Computed values

1. amorphous SiO2 with 4.1 OH/nm², tetrakis(dimethylamido)titanium adsorbed on a full inhibitor layer of acetic acid (bound by AcOH + OH* → C2H3O2* + H2O; 3.4 per nm²), in-plane cell area 1.45 nm²: HSE06-D3(BJ)//r2SCAN+rVV10 (remark: not checked against measurements; one patch of a glass that a learned potential made; the slab has a lower form) molecular adsorption energy (negative if bound) -0.75 eV
2. W(110) (clean surface), (cyclopentadienyl)tris(dimethylamido)hafnium adsorbed on a full inhibitor layer of pyridine (bound by pyridine → C5H4N* + ½ H2; 4.7 per nm²), in-plane cell area 1.48 nm²: r2SCAN+rVV10 (remark: not checked against measurements) molecular adsorption energy (negative if bound) -0.71 eV
3. Ru(0001) (clean surface), (cyclopentadienyl)tris(dimethylamido)hafnium adsorbed on a full inhibitor layer of N,N-dimethylaniline (bound by PhNMe2 → C8H10N* + ½ H2; 1.9 per nm²), in-plane cell area 1.57 nm²: rev-vdW-DF2//r2SCAN+rVV10 (remark: not checked against measurements) molecular adsorption energy (negative if bound) -0.67 eV
4. NH2/NH-terminated amorphous Si3N4 (4.3 and 4.3 groups/nm², respectively) following the adsorption step Mo(cht)(CO)3 → Mo(cht)(CO)2* + CO, H2 adsorbed, in-plane cell area 1.16 nm²: HSE06-D3(BJ)//r2SCAN+rVV10 (remark: not checked against measurements; one patch of a glass that a learned potential made; the slab has a lower form) molecular adsorption energy (negative if bound) -0.09 eV
5. clean (100)-oriented TiN surface, MoF6 adsorbed on a full inhibitor layer of aniline (bound by aniline → C6H6N* + ½ H2; 4.5 per nm²), in-plane cell area 1.78 nm²: optB88-vdW//r2SCAN+rVV10 (remark: not checked against measurements; it binds more strongly between the inhibitors; the adsorbed precursor is ionized, so this holds only at about one per cell) molecular adsorption energy (negative if bound) -1.11 eV
6. amorphous HfO2 with 6.7 OH/nm², trichloro(cyclopentadienyl)hafnium adsorbed on a full inhibitor layer of (dimethylamino)trimethylsilane (bound by SiMe3(NMe2) + H* → SiC3H9* + C2H7N; 2.5 per nm²), less one molecule per cell,, in-plane cell area 1.19 nm²: optB88-vdW//r2SCAN+rVV10 (remark: not checked against measurements; includes a rearrangement of the surface; one patch of a glass that a learned potential made) molecular adsorption energy (negative if bound) -1.33 eV
7. amorphous Al2O3 with 7.2 OH/nm², isopropoxodimethylaluminium adsorbed on a full inhibitor layer of (dimethylamino)trimethylsilane (bound by SiMe3(NMe2) + H* → SiC3H9* + C2H7N; 2.7 per nm²), in-plane cell area 1.11 nm²: HSE06-D3(BJ)//r2SCAN+rVV10 (remark: not checked against measurements; one patch of a glass that a learned potential made; the slab has a lower form) molecular adsorption energy (negative if bound) -1.30 eV
8. Cu(111) (clean surface), (cyclopentadienyl)tris(dimethylamido)hafnium adsorbed on a full inhibitor layer of acetylacetone (enol) (bound by Hacac → C5H7O2* + ½ H2; 2.7 per nm²), less one molecule per cell,, in-plane cell area 1.48 nm²: rev-vdW-DF2//r2SCAN+rVV10 (remark: not checked against measurements) molecular adsorption energy (negative if bound) -0.93 eV